Computed values

formula & space group & method & result \\
\hline
monoclinic BePTa$_2$ & P2$_1$/m, #11 & DFT-r2SCAN & electric field gradient V$_{zz}$ at Be -0.20 ×10²¹ V/m²; EFG asymmetry (Be) 0.98; Be quadrupolar coupling constant C$_Q$ (absolute value) 0.259 MHz; highest NQR transition frequency for Be 0.149 MHz; electric field gradient V$_{zz}$ at P -0.73 ×10²¹ V/m²; EFG asymmetry (P) 0.79 \\
tetragonal FGeLaZn & P4/nmm, #129 & DFT-r2SCAN & electric field gradient V$_{zz}$ at F 0.69 ×10²¹ V/m²; EFG asymmetry (F) 0.00 \\
rhombohedral Cu$_3$SSe$_3$Ta & R3m, #160 & DFT-r2SCAN & electric field gradient V$_{zz}$ at Cu -1.50 ×10²¹ V/m²; EFG asymmetry (Cu) 0.13; Cu quadrupolar coupling constant C$_Q$ (absolute value) 8.00 MHz; highest NQR transition frequency for Cu 4.01 MHz; electric field gradient V$_{zz}$ at Ta -2.51 ×10²¹ V/m²; EFG asymmetry (Ta) 0.00 \\
CaScPd2 & P4/mmm & DFT-r2SCAN & electric field gradient V$_{zz}$ at Ca -1.63 ×10²¹ V/m²; EFG asymmetry (Ca) 0.00; Ca quadrupolar coupling constant C$_Q$ (absolute value) 1.61 MHz; highest NQR transition frequency for Ca 0.345 MHz; electric field gradient V$_{zz}$ at Sc 1.13 ×10²¹ V/m²; EFG asymmetry (Sc) 0.00 \\
hexagonal BiHfPZr & P6$_3$mc, #186 & DFT-r2SCAN & electric field gradient V$_{zz}$ at P 0.16 ×10²¹ V/m²; EFG asymmetry (P) 0.00 \\
BiGaO3 & Pmc21 & DFT-r2SCAN & electric field gradient V$_{zz}$ at Bi -34.9 ×10²¹ V/m²; EFG asymmetry (Bi) 0.40; Bi quadrupolar coupling constant C$_Q$ (absolute value) 356 MHz; highest NQR transition frequency for Bi 58.5 MHz; electric field gradient V$_{zz}$ at Ga 3.25 ×10²¹ V/m²; EFG asymmetry (Ga) 0.29 \\
SrAs2O6 & P-31m & DFT-r2SCAN & electric field gradient V$_{zz}$ at Sr -8.29 ×10²¹ V/m²; EFG asymmetry (Sr) 0.00; Sr quadrupolar coupling constant C$_Q$ (absolute value) 61.1 MHz; highest NQR transition frequency for Sr 10.2 MHz; electric field gradient V$_{zz}$ at As 1.00 ×10²¹ V/m²; EFG asymmetry (As) 0.00 \\
monoclinic O$_{10}$Re$_2$Yb$_3$ & C2/m, #12 & DFT-r2SCAN & electric field gradient V$_{zz}$ at Re 15.8 ×10²¹ V/m²; EFG asymmetry (Re) 0.49; Re quadrupolar coupling constant C$_Q$ (absolute value) 742 MHz; highest NQR transition frequency for Re 213 MHz \\